CaPdBN(100) surface [P4/nmm], film thickness 9.3 Å
functional: HISS
ionization energy: 3.14 eV

VRh$_7$ [Fm-3m], neutral $\mathrm{v_{Rh}}$ defect (next to 10 Rh and 2 V), supercell of 32 atoms, under rhodium-rich conditions
functional: PET-OMat-S (machine-learned potential)
formation energy: 2.12 eV